DFT (r2SCAN) predicts that Cr2CdTe4 in Fd-3m, no. 227 has a ΔEf of -0.5 eV per atom.